N_O at the 180° domain wall on (010) in polar orthorhombic Hf$_{0.5}$Zr$_{0.5}$O$_{2}$ (space group Pca2_1), with the tetragonal pattern kept and the polar layers in register, cations ordered in planes that alternate along c, at +1% biaxial strain across the polar axis, charge -1, defect at (0.25, 0.75, 0.25) of the non-polar parent's cell, 3-fold O site, one defect per 53 Å² of wall, wall moving with oxygen staying in its cation tetrahedron by r2SCAN+rVV10 (remark: not checked against measurements) → barrier to domain-wall motion in the defect-free reference, same wall area 0.187 eV
bare Ru(0001), reaction RuO4 → RuO3* + O* at a full inhibitor layer of HCOOH (bound by HCOOH → CHO2* + ½ H2; 7.6 per nm²), less one molecule per cell,, 1.57 nm² cell by r2SCAN+rVV10 (remark: not checked against measurements; the inhibitors move aside, over an unknown barrier) → E(adsorbed products) − E(separated reactants) -2.34 eV
gas-phase electron-impact dissociative ionization e + SnH$_{3}$Cl → SnH$_{3}$⁺ + Cl + 2e by ωB97M-V//ωB97X-D3(BJ) (remark: not checked against measurements) → E$_{th}$ (thermochemical, 0 K) 11.52 eV
gas-phase ion-pair formation e⁻ + i-C3F7I → CF3CFI⁻ + CF3⁺ + e⁻, parent molecule: heptafluoro-2-iodopropane by B2GP-PLYP-D3(BJ)//ωB97X-D3(BJ) (remark: not checked against measurements) → E$_{th}$ (thermochemical, 0 K) 10.52 eV